Calculated properties

PBEsol ΔSCF on r2SCAN+rVV10 geometries run on bare TiO₂ anatase (101) surface, S atom (bonded to H and C, and to Ti of the surface) of intact adsorbed EtSH, adsorbed at an areal density of 0.86/nm² (remark: not checked against measurements) finished: ΔBE(S 2p3/2) vs. S bonded to H and C in EtSH(g) = -0.29 eV
ωB97X-D3(BJ) run on the reactant complex of the gas-phase protolysis Ti(CH3O)Cl3 + CH3OH → Ti(CH3O)2Cl2 + HCl, singlet finished: H–Cl distance (bond formed in the reaction) = 2.55 angstrom, Mayer bond order (MBO) of the H–Cl bond created during the reaction = 0.03